Computed values

Crystal  Symmetry  Case  Functional  Distance between Al and its closest neighboring atom at the core, charge 0 [Å]  Löwdin Q(Al), core site, charge state 0 [e]  m_Hirshfeld(Al) at the dislocation core, q = 0 [Bohr magnetons]  Lowest-energy site to core center distance (q = 0) [Å]  Excess Voronoi volume, in the undecorated dislocation core, of the lowest-energy site for defect charge 0 [%]
Si  Fd3̄m  Al_i at the core of the undissociated screw dislocation, Burgers vector 1/2⟨110⟩, line along ⟨110⟩, core structure: glide set, reconstructed with a double period, one defect per 15.4 Å of line  DFT (r2SCAN)  2.38  0.27  0.16  0.5  3.8